Simulation summary

tetragonal Al2 Si1 Te1 in #122
functional: G0W0@r2SCAN (with r2SCAN's spin-orbit coupling added)
theoretical lowest direct energy gap at the G0W0 level including spin–orbit interaction: 1.73 eV
theoretical minimum direct gap minus fundamental gap from G0W0 with spin-orbit coupling: 0.00 eV

CdZn3Se4 in P-43m
functional: G0W0@r2SCAN (with r2SCAN's spin-orbit coupling added)
theoretical lowest direct energy gap at the G0W0 level including spin–orbit interaction: 2.30 eV
theoretical minimum direct gap minus fundamental gap from G0W0 with spin-orbit coupling: 0.00 eV